DFT results

Nb₁₆FeRu₈B₁₆ (P1, no. 1), spin polarisation off by DFT (r2SCAN) → density 8.57 g/cm³, cohesion energy 6.81 eV/atom, density of states at the Fermi level 0.519 per eV per atom